Relaxed structures from a DFT study of these cases:
- H2 adsorbed on a full inhibitor layer of trimethoxy(propyl)silane (bound by Si(nPr)(OMe)3 + H* → SiC5H13O2* + CH4O; 1.8 per nm²) on TiN(111), with a full layer of O in the places of the next N, and H on one O in three
- the reaction C5H13O3Si* + H2 → C5H14O3Si + H* at a full inhibitor layer of trimethoxy(propyl)silane (bound by Si(nPr)(OMe)3 + H* → SiC5H13O2* + CH4O; 1.8 per nm²) on TiN(111), with a full layer of O in the places of the next N, and H on one O in three
- the reaction C5H13O2Si* + H2 → C5H14O2Si + H* at a full inhibitor layer of trimethoxy(propyl)silane (bound by Si(nPr)(OMe)3 + H* → SiC5H13O2* + CH4O; 1.8 per nm²) on TiN(111), with a full layer of O in the places of the next N, and H on one O in three

They can include metastable forms and reference structures, such as a clean host or a free molecule. Learned potentials proposed many of the starting structures, and made any amorphous part.

A slab (C10H31N63O45Si2Ti84), relaxed in r2SCAN+rVV10 with the first 84 atoms held:
235
Lattice="13.6884 0 0 -6.8442 11.8545 0 0 0 30" pbc="T T F"
O 4.563 0 6
O 1.629 0.565 6
O 12.385 1.129 6
O 9.452 1.694 6
O 6.518 2.258 6
O 3.585 2.823 6
O 0.652 3.387 6
O -2.281 3.952 6
O 8.474 4.516 6
O 5.541 5.081 6
O 2.607 5.645 6
O -0.326 6.21 6
O -3.259 6.774 6
O 7.496 7.339 6
O 4.563 7.903 6
O 1.63 8.467 6
O -1.304 9.032 6
O -4.237 9.597 6
O 6.518 10.161 6
O 3.585 10.726 6
O 0.652 11.29 6
Ti 9.126 0 6.95
Ti 6.192 0.565 6.95
Ti 3.259 1.129 6.95
Ti 0.326 1.694 6.95
Ti 11.081 2.258 6.95
Ti 8.148 2.823 6.95
Ti 5.215 3.387 6.95
Ti 2.281 3.952 6.95
Ti -0.652 4.516 6.95
Ti 10.103 5.081 6.95
Ti 7.17 5.645 6.95
Ti 4.237 6.21 6.95
Ti 1.304 6.774 6.95
Ti -1.63 7.339 6.95
Ti -4.563 7.903 6.95
Ti 6.192 8.467 6.95
Ti 3.259 9.032 6.95
Ti 0.326 9.597 6.95
Ti -2.607 10.161 6.95
Ti -5.541 10.726 6.95
Ti 5.215 11.29 6.95
N 0 0 8.169
N 10.755 0.565 8.169
N 7.822 1.129 8.169
N 4.889 1.694 8.169
N 1.956 2.258 8.169
N -0.978 2.823 8.169
N 9.777 3.387 8.169
N 6.844 3.952 8.169
N 3.911 4.516 8.169
N 0.978 5.081 8.169
N -1.956 5.645 8.169
N 8.8 6.21 8.169
N 5.866 6.774 8.169
N 2.933 7.339 8.169
N 0 7.903 8.169
N -2.933 8.467 8.169
N 7.822 9.032 8.169
N 4.889 9.597 8.169
N 1.956 10.161 8.169
N -0.978 10.726 8.169
N -3.911 11.29 8.169
Ti 4.563 0 9.389
Ti 1.629 0.565 9.389
Ti 12.385 1.129 9.389
Ti 9.452 1.694 9.389
Ti 6.518 2.258 9.389
Ti 3.585 2.823 9.389
Ti 0.652 3.387 9.389
Ti -2.281 3.952 9.389
Ti 8.474 4.516 9.389
Ti 5.541 5.081 9.389
Ti 2.607 5.645 9.389
Ti -0.326 6.21 9.389
Ti -3.259 6.774 9.389
Ti 7.496 7.339 9.389
Ti 4.563 7.903 9.389
Ti 1.63 8.467 9.389
Ti -1.304 9.032 9.389
Ti -4.237 9.597 9.389
Ti 6.518 10.161 9.389
Ti 3.585 10.726 9.389
Ti 0.652 11.29 9.389
N 6.199 0.563 10.611
N 3.266 1.125 10.618
N 0.322 1.699 10.614
N 11.083 2.254 10.613
N 8.146 2.82 10.617
N 5.215 3.39 10.612
N 2.283 3.945 10.615
N -0.648 4.519 10.608
N 10.11 5.079 10.616
N 7.175 5.648 10.61
N 4.239 6.206 10.613
N 1.308 6.778 10.618
N -1.627 7.34 10.615
N 9.125 7.897 10.611
N 6.195 8.469 10.609
N 3.267 9.031 10.612
N 0.326 9.597 10.61
N -2.605 10.158 10.609
N -5.539 10.728 10.619
N 5.215 11.291 10.611
N 2.282 11.847 10.61
Ti 0.003 0.003 11.832
Ti 10.743 0.574 11.838
Ti 7.842 1.119 11.837
Ti 4.909 1.688 11.831
Ti 1.956 2.239 11.827
Ti -0.99 2.838 11.838
Ti 9.779 3.386 11.828
Ti 6.854 3.956 11.837
Ti 0.992 5.082 11.828
Ti -1.944 5.644 11.85
Ti 5.876 6.784 11.842
Ti 2.941 7.342 11.826
Ti 0.007 7.908 11.837
Ti -2.941 8.471 11.842
Ti 7.837 9.024 11.824
Ti 1.949 10.139 11.841
Ti -0.974 10.73 11.843
Ti 3.903 4.515 11.857
Ti 8.806 6.2 11.852
Ti 4.908 9.594 11.85
Ti -3.903 11.279 11.852
N 4.553 0 13.069
N 1.629 0.576 13.066
N 12.399 1.116 13.066
N 9.456 1.699 13.072
N 6.512 2.252 13.062
N 3.588 2.831 13.07
N 0.661 3.388 13.074
N -2.27 3.942 13.063
N 8.48 4.528 13.065
N 5.537 5.063 13.052
N 2.612 5.635 13.061
N -0.328 6.202 13.063
N -3.267 6.771 13.054
N 7.497 7.345 13.077
N 4.554 7.894 13.054
N 1.631 8.462 13.067
N -1.283 9.014 13.068
N -4.232 9.608 13.062
N 6.511 10.155 13.062
N 3.604 10.724 13.052
N 0.659 11.306 13.068
Ti 11.122 2.217 14.24
Ti 8.117 2.853 14.181
Ti 10.163 5.071 14.208
Ti 7.101 5.622 14.245
Ti 4.294 6.175 14.239
Ti 1.305 6.719 14.179
Ti -4.522 7.943 14.206
Ti 3.271 9.08 14.239
Ti -2.549 10.114 14.24
Ti -5.584 10.756 14.184
Ti 2.332 11.805 14.246
Ti 6.123 0.531 14.27
Ti 3.282 1.201 14.255
Ti 0.326 1.691 14.32
Ti 5.215 3.399 14.335
Ti 2.271 3.962 14.34
Ti -0.647 4.517 14.308
Ti -1.703 7.313 14.259
Ti 6.13 8.434 14.252
Ti 0.36 9.67 14.255
Ti 5.205 11.289 14.334
H 2.934 7.327 15.172
O 10.761 0.564 15.269
O 4.906 1.699 15.264
O 1.954 2.249 15.266
O -0.97 2.824 15.253
O 6.86 3.94 15.256
O 3.907 4.513 15.264
O 0.989 5.089 15.269
O -1.946 5.645 15.277
O 8.809 6.212 15.334
O 5.876 6.777 15.278
O -2.936 8.474 15.269
O 4.901 9.592 15.254
O 1.964 10.14 15.266
O -0.968 10.713 15.262
O -3.895 11.281 15.346
O -6.839 11.851 15.27
O 7.829 1.123 15.351
O 0.012 7.899 15.387
O 9.758 3.384 15.5
O 7.815 9.046 15.48
H 8.035 1.285 16.3
H 8.814 6.235 16.309
H 0.014 7.885 16.349
H -4.047 11.069 16.293
Si 7.879 9.064 17.148
Si 9.677 3.45 17.157
H -1.76 4.278 17.292
H 5.654 8.181 17.311
H 1.612 0.619 17.465
H 12.198 1.725 17.454
H 6.89 5.539 17.517
O 8.886 2.055 17.565
H -2.963 7.122 17.57
O 8.779 7.786 17.61
O -4.982 10.424 17.589
O 8.783 4.725 17.654
H 6.914 3.805 17.845
H 5.648 9.834 17.834
C 6.208 8.898 17.925
H 0.422 3.179 17.984
C 11.329 3.648 17.959
C 7.413 4.75 18.06
H -6.629 11.61 18.111
C -5.54 11.643 18.102
C -3.614 7.733 18.198
C 12.125 2.388 18.32
H -3.183 8.732 18.289
C -0.168 2.763 18.805
C 8.692 1.657 18.922
H 11.168 4.248 18.864
H 9.177 0.693 19.08
H 7.623 1.565 19.119
H 11.597 1.829 19.1
H 7.374 4.962 19.131
H -5.165 11.794 19.115
H 0.37 1.905 19.212
H -3.699 7.274 19.186
H 6.725 7.427 19.412
C 6.245 8.409 19.38
H 9.116 2.387 19.617
H -0.223 3.517 19.595
H 5.217 8.259 19.724
H 8.017 9.466 20.069
C 6.964 9.348 20.34
H 6.51 10.342 20.336
H 6.929 8.97 21.363

A slab (C15H45N63O48Si3Ti84), relaxed in r2SCAN+rVV10 with the first 84 atoms held:
258
Lattice="13.6884 0 0 -6.8442 11.8545 0 0 0 30" pbc="T T F"
O 4.563 0 6
O 1.629 0.565 6
O 12.385 1.129 6
O 9.452 1.694 6
O 6.518 2.258 6
O 3.585 2.823 6
O 0.652 3.387 6
O -2.281 3.952 6
O 8.474 4.516 6
O 5.541 5.081 6
O 2.607 5.645 6
O -0.326 6.21 6
O -3.259 6.774 6
O 7.496 7.339 6
O 4.563 7.903 6
O 1.63 8.467 6
O -1.304 9.032 6
O -4.237 9.597 6
O 6.518 10.161 6
O 3.585 10.726 6
O 0.652 11.29 6
Ti 9.126 0 6.95
Ti 6.192 0.565 6.95
Ti 3.259 1.129 6.95
Ti 0.326 1.694 6.95
Ti 11.081 2.258 6.95
Ti 8.148 2.823 6.95
Ti 5.215 3.387 6.95
Ti 2.281 3.952 6.95
Ti -0.652 4.516 6.95
Ti 10.103 5.081 6.95
Ti 7.17 5.645 6.95
Ti 4.237 6.21 6.95
Ti 1.304 6.774 6.95
Ti -1.63 7.339 6.95
Ti -4.563 7.903 6.95
Ti 6.192 8.467 6.95
Ti 3.259 9.032 6.95
Ti 0.326 9.597 6.95
Ti -2.607 10.161 6.95
Ti -5.541 10.726 6.95
Ti 5.215 11.29 6.95
N 0 0 8.169
N 10.755 0.565 8.169
N 7.822 1.129 8.169
N 4.889 1.694 8.169
N 1.956 2.258 8.169
N -0.978 2.823 8.169
N 9.777 3.387 8.169
N 6.844 3.952 8.169
N 3.911 4.516 8.169
N 0.978 5.081 8.169
N -1.956 5.645 8.169
N 8.8 6.21 8.169
N 5.866 6.774 8.169
N 2.933 7.339 8.169
N 0 7.903 8.169
N -2.933 8.467 8.169
N 7.822 9.032 8.169
N 4.889 9.597 8.169
N 1.956 10.161 8.169
N -0.978 10.726 8.169
N -3.911 11.29 8.169
Ti 4.563 0 9.389
Ti 1.629 0.565 9.389
Ti 12.385 1.129 9.389
Ti 9.452 1.694 9.389
Ti 6.518 2.258 9.389
Ti 3.585 2.823 9.389
Ti 0.652 3.387 9.389
Ti -2.281 3.952 9.389
Ti 8.474 4.516 9.389
Ti 5.541 5.081 9.389
Ti 2.607 5.645 9.389
Ti -0.326 6.21 9.389
Ti -3.259 6.774 9.389
Ti 7.496 7.339 9.389
Ti 4.563 7.903 9.389
Ti 1.63 8.467 9.389
Ti -1.304 9.032 9.389
Ti -4.237 9.597 9.389
Ti 6.518 10.161 9.389
Ti 3.585 10.726 9.389
Ti 0.652 11.29 9.389
N 6.2 0.565 10.61
N 3.266 1.125 10.615
N 0.321 1.697 10.614
N 11.083 2.254 10.614
N 8.148 2.822 10.616
N 5.216 3.392 10.612
N 2.284 3.945 10.612
N -0.648 4.518 10.608
N 10.108 5.078 10.616
N 7.173 5.649 10.611
N 4.241 6.208 10.614
N 1.309 6.778 10.618
N -1.627 7.338 10.613
N 9.123 7.896 10.612
N 6.194 8.47 10.611
N 3.268 9.03 10.615
N 0.327 9.596 10.608
N -2.605 10.158 10.607
N -5.54 10.728 10.618
N 5.214 11.289 10.614
N 2.283 11.848 10.61
Ti 0.001 0.001 11.835
Ti 10.744 0.572 11.841
Ti 7.842 1.122 11.836
Ti 4.907 1.69 11.83
Ti 1.956 2.238 11.824
Ti -0.987 2.836 11.842
Ti 9.779 3.386 11.834
Ti 6.857 3.955 11.836
Ti 0.992 5.081 11.825
Ti -1.946 5.64 11.848
Ti 5.876 6.786 11.848
Ti 2.942 7.338 11.834
Ti 0.006 7.906 11.833
Ti -2.939 8.47 11.839
Ti 7.835 9.025 11.822
Ti 1.955 10.141 11.837
Ti -0.971 10.731 11.835
Ti -3.903 11.279 11.849
Ti 3.905 4.521 11.858
Ti 8.804 6.199 11.856
Ti 4.905 9.592 11.861
N 4.553 0.002 13.063
N 1.63 0.575 13.065
N 12.398 1.114 13.068
N 9.457 1.698 13.074
N 6.513 2.254 13.06
N 3.59 2.828 13.062
N 0.658 3.385 13.068
N -2.272 3.941 13.065
N 8.477 4.528 13.07
N 5.538 5.067 13.057
N 2.615 5.639 13.063
N -0.33 6.2 13.061
N -3.261 6.767 13.051
N 7.494 7.345 13.078
N 4.551 7.895 13.077
N 1.637 8.461 13.07
N -1.285 9.012 13.059
N -4.234 9.609 13.055
N 6.514 10.153 13.068
N 3.604 10.723 13.059
N 0.658 11.307 13.061
Ti 11.122 2.214 14.241
Ti 8.116 2.853 14.183
Ti 10.165 5.07 14.21
Ti 1.299 6.72 14.18
Ti -4.523 7.939 14.188
Ti 0.344 9.663 14.24
Ti -2.548 10.117 14.227
Ti -5.579 10.757 14.186
Ti 2.328 11.807 14.24
Ti 6.123 0.532 14.265
Ti 3.279 1.206 14.257
Ti 0.332 1.693 14.317
Ti 5.214 3.395 14.324
Ti 2.266 3.956 14.297
Ti -0.647 4.512 14.307
Ti 7.099 5.62 14.253
Ti 4.277 6.181 14.256
Ti -1.709 7.319 14.271
Ti 6.136 8.436 14.264
Ti 3.27 9.082 14.265
Ti 5.21 11.291 14.336
O 3.911 4.503 15.249
O 10.758 0.559 15.275
O 4.907 1.699 15.264
O 1.957 2.251 15.269
O -0.968 2.822 15.257
O 6.854 3.938 15.262
O 0.98 5.083 15.272
O -1.943 5.645 15.283
O 8.81 6.21 15.328
O 5.882 6.771 15.29
O -0.014 7.911 15.328
O -2.94 8.476 15.261
O 4.905 9.598 15.267
O 1.951 10.145 15.257
O -0.97 10.717 15.255
O -3.887 11.287 15.335
O -6.834 11.851 15.275
O 7.826 1.121 15.351
O 9.757 3.378 15.506
O 2.892 7.322 15.516
O 7.855 9.045 15.496
H 8.032 1.284 16.299
H 8.835 6.338 16.298
H 0.253 7.804 16.277
H -3.992 11.053 16.285
Si 8.034 9.033 17.149
Si 9.694 3.43 17.163
Si 2.774 7.305 17.187
H -1.701 4.144 17.251
H 2.422 4.291 17.308
H 4.603 5.763 17.299
H 3.345 10.684 17.4
H 0.832 0.146 17.46
H 12.112 1.583 17.463
H 4.658 3.271 17.514
H 6.999 5.597 17.48
H -2.878 6.959 17.471
O 1.149 7.323 17.533
O 8.872 2.05 17.572
O 8.899 7.707 17.551
H 5.762 8.285 17.617
O -4.749 10.342 17.61
O 8.854 4.715 17.713
H 0.334 5.416 17.686
H 6.946 3.873 17.849
O 3.378 8.666 17.807
H 0.44 2.888 17.927
C 11.366 3.565 17.941
C 3.73 5.907 17.948
H 1.775 9.998 17.859
H 5.94 9.974 17.944
C 2.85 9.958 18.049
C 7.474 4.803 18.059
C -3.483 7.603 18.113
C 6.446 9.008 18.066
C 3.043 4.55 18.168
C 0.357 6.359 18.232
H -3.008 8.582 18.182
C -5.328 11.535 18.171
C 12.092 2.268 18.316
H -0.655 6.759 18.3
H 2.335 0.367 18.385
C 4.045 3.428 18.403
H 3.535 2.486 18.622
C -0.172 2.564 18.774
H 11.249 4.19 18.836
C 8.567 1.734 18.93
H 4.128 6.281 18.899
H 7.491 1.579 19.026
H 2.369 4.617 19.026
H 11.543 1.757 19.115
H 7.397 5.044 19.123
H -3.566 7.152 19.104
H 3.044 10.21 19.095
H -5.854 11.301 19.098
H 9.093 0.82 19.212
H 0.304 1.692 19.224
H 4.706 3.659 19.244
H 0.746 6.203 19.239
H -0.164 3.363 19.522
H 8.866 2.54 19.607
H 6.945 7.626 19.637
C 6.673 8.683 19.551
H 7.535 9.237 19.944
H 4.583 8.435 20.059
C 5.457 8.981 20.419
H 5.214 10.046 20.383
H 5.335 5.326 21.312
H 5.844 5.866 21.332
H 5.633 8.712 21.462

A slab (C15H45N63O48Si3Ti84), relaxed in r2SCAN+rVV10 with the first 84 atoms held:
258
Lattice="13.6884 0 0 -6.8442 11.8545 0 0 0 30" pbc="T T F"
O 4.563 0 6
O 1.629 0.565 6
O 12.385 1.129 6
O 9.452 1.694 6
O 6.518 2.258 6
O 3.585 2.823 6
O 0.652 3.387 6
O -2.281 3.952 6
O 8.474 4.516 6
O 5.541 5.081 6
O 2.607 5.645 6
O -0.326 6.21 6
O -3.259 6.774 6
O 7.496 7.339 6
O 4.563 7.903 6
O 1.63 8.467 6
O -1.304 9.032 6
O -4.237 9.597 6
O 6.518 10.161 6
O 3.585 10.726 6
O 0.652 11.29 6
Ti 9.126 0 6.95
Ti 6.192 0.565 6.95
Ti 3.259 1.129 6.95
Ti 0.326 1.694 6.95
Ti 11.081 2.258 6.95
Ti 8.148 2.823 6.95
Ti 5.215 3.387 6.95
Ti 2.281 3.952 6.95
Ti -0.652 4.516 6.95
Ti 10.103 5.081 6.95
Ti 7.17 5.645 6.95
Ti 4.237 6.21 6.95
Ti 1.304 6.774 6.95
Ti -1.63 7.339 6.95
Ti -4.563 7.903 6.95
Ti 6.192 8.467 6.95
Ti 3.259 9.032 6.95
Ti 0.326 9.597 6.95
Ti -2.607 10.161 6.95
Ti -5.541 10.726 6.95
Ti 5.215 11.29 6.95
N 0 0 8.169
N 10.755 0.565 8.169
N 7.822 1.129 8.169
N 4.889 1.694 8.169
N 1.956 2.258 8.169
N -0.978 2.823 8.169
N 9.777 3.387 8.169
N 6.844 3.952 8.169
N 3.911 4.516 8.169
N 0.978 5.081 8.169
N -1.956 5.645 8.169
N 8.8 6.21 8.169
N 5.866 6.774 8.169
N 2.933 7.339 8.169
N 0 7.903 8.169
N -2.933 8.467 8.169
N 7.822 9.032 8.169
N 4.889 9.597 8.169
N 1.956 10.161 8.169
N -0.978 10.726 8.169
N -3.911 11.29 8.169
Ti 4.563 0 9.389
Ti 1.629 0.565 9.389
Ti 12.385 1.129 9.389
Ti 9.452 1.694 9.389
Ti 6.518 2.258 9.389
Ti 3.585 2.823 9.389
Ti 0.652 3.387 9.389
Ti -2.281 3.952 9.389
Ti 8.474 4.516 9.389
Ti 5.541 5.081 9.389
Ti 2.607 5.645 9.389
Ti -0.326 6.21 9.389
Ti -3.259 6.774 9.389
Ti 7.496 7.339 9.389
Ti 4.563 7.903 9.389
Ti 1.63 8.467 9.389
Ti -1.304 9.032 9.389
Ti -4.237 9.597 9.389
Ti 6.518 10.161 9.389
Ti 3.585 10.726 9.389
Ti 0.652 11.29 9.389
N 6.2 0.566 10.61
N 3.266 1.125 10.615
N 0.32 1.697 10.614
N 11.082 2.254 10.614
N 8.149 2.822 10.616
N 5.216 3.392 10.612
N 2.284 3.945 10.613
N -0.648 4.518 10.609
N 10.108 5.078 10.616
N 7.173 5.649 10.611
N 4.241 6.208 10.614
N 1.309 6.777 10.618
N -1.627 7.338 10.613
N 9.123 7.896 10.612
N 6.194 8.47 10.611
N 3.269 9.03 10.615
N 0.328 9.597 10.608
N -2.605 10.158 10.607
N -5.54 10.728 10.619
N 5.214 11.289 10.614
N 2.283 11.847 10.611
Ti 0.001 0 11.836
Ti 10.745 0.573 11.843
Ti 7.843 1.122 11.837
Ti 4.906 1.69 11.829
Ti 1.955 2.238 11.824
Ti -0.987 2.837 11.844
Ti 9.778 3.386 11.835
Ti 6.858 3.955 11.836
Ti 0.993 5.082 11.825
Ti -1.946 5.639 11.847
Ti 5.876 6.787 11.848
Ti 2.941 7.338 11.835
Ti 0.007 7.906 11.833
Ti -2.939 8.47 11.838
Ti 7.834 9.025 11.823
Ti 1.956 10.141 11.838
Ti -0.971 10.731 11.834
Ti -3.904 11.279 11.849
Ti 3.905 4.52 11.858
Ti 8.804 6.198 11.857
Ti 4.905 9.591 11.863
N 4.554 0.002 13.062
N 1.629 0.574 13.066
N 12.398 1.115 13.07
N 9.457 1.698 13.075
N 6.513 2.255 13.059
N 3.59 2.828 13.061
N 0.657 3.384 13.07
N -2.271 3.941 13.065
N 8.477 4.528 13.069
N 5.538 5.067 13.057
N 2.615 5.639 13.063
N -0.33 6.199 13.061
N -3.262 6.768 13.051
N 7.493 7.346 13.079
N 4.551 7.895 13.077
N 1.637 8.461 13.07
N -1.284 9.012 13.057
N -4.234 9.61 13.055
N 6.513 10.153 13.07
N 3.604 10.723 13.06
N 0.658 11.307 13.061
Ti 11.12 2.214 14.243
Ti 8.117 2.854 14.183
Ti 10.164 5.07 14.208
Ti 1.299 6.72 14.18
Ti -4.525 7.941 14.188
Ti 0.345 9.662 14.241
Ti -2.546 10.118 14.226
Ti -5.58 10.756 14.188
Ti 2.327 11.807 14.242
Ti 6.124 0.531 14.263
Ti 3.28 1.205 14.254
Ti 0.33 1.69 14.323
Ti 5.215 3.394 14.326
Ti 2.265 3.955 14.295
Ti -0.647 4.512 14.31
Ti 7.101 5.62 14.252
Ti 4.277 6.181 14.255
Ti -1.709 7.319 14.27
Ti 6.135 8.435 14.268
Ti 3.269 9.081 14.264
Ti 5.21 11.292 14.338
O 3.912 4.501 15.247
O 10.757 0.559 15.277
O 4.907 1.699 15.263
O 1.957 2.249 15.271
O -0.968 2.822 15.259
O 6.853 3.938 15.263
O 0.979 5.083 15.272
O -1.943 5.646 15.282
O 8.813 6.213 15.33
O 5.88 6.768 15.29
O -0.014 7.911 15.327
O -2.937 8.478 15.256
O 4.904 9.599 15.27
O 1.951 10.144 15.259
O -0.97 10.717 15.255
O -3.884 11.286 15.336
O -6.833 11.85 15.277
O 7.826 1.121 15.35
O 9.752 3.383 15.508
O 2.894 7.322 15.517
O 7.849 9.04 15.498
H 8.024 1.29 16.299
H 8.862 6.332 16.299
H 0.259 7.802 16.275
H -3.996 11.064 16.287
Si 9.677 3.446 17.164
Si 2.78 7.285 17.188
Si 8.042 9.034 17.151
H -1.721 4.161 17.258
H 2.375 4.255 17.255
H 4.573 5.704 17.31
H 3.413 10.62 17.339
H 6.983 5.578 17.375
H 1.667 0.576 17.473
H 12.108 1.605 17.471
H 4.615 3.226 17.516
H -2.804 6.995 17.482
O 1.153 7.342 17.526
O 8.981 7.755 17.536
O 8.845 2.073 17.575
O -4.819 10.394 17.599
O 8.847 4.74 17.709
H 0.271 5.473 17.743
H 6.04 7.891 17.789
O 3.422 8.618 17.835
H 5.733 9.593 17.827
C 11.346 3.58 17.948
H 6.943 3.911 17.949
C 3.686 5.851 17.939
H 1.854 9.991 17.906
H 0.417 2.928 17.953
C 7.467 4.863 18.044
C 2.937 9.933 18.042
C 2.98 4.5 18.129
C -3.393 7.694 18.08
H -2.91 8.672 18.057
C 6.481 8.846 18.098
H -6.525 11.496 18.125
C -5.438 11.584 18.113
C 12.075 2.287 18.326
C 0.367 6.417 18.281
C 3.966 3.368 18.382
H -0.62 6.86 18.413
H 3.445 2.424 18.561
C -0.196 2.594 18.794
H 11.225 4.206 18.841
C 8.546 1.75 18.932
H 4.061 6.208 18.904
H 7.477 1.554 19.022
H 2.287 4.567 18.972
H 11.523 1.77 19.119
H 7.395 5.23 19.071
H -3.454 7.331 19.109
H 3.188 10.227 19.065
H -5.065 11.756 19.123
H 9.104 0.857 19.22
H 0.288 1.726 19.244
H 4.593 3.581 19.254
H 0.813 6.246 19.262
H -0.2 3.39 19.545
H 8.811 2.569 19.607
C 6.76 8.838 19.609
H 7.637 8.215 19.82
H 7.026 9.849 19.937
H 5.385 7.282 20.211
H 4.677 8.889 20.22
C 5.588 8.33 20.438
H 2.669 5.878 21.171
H 2.757 6.61 21.259
H 5.794 8.407 21.508
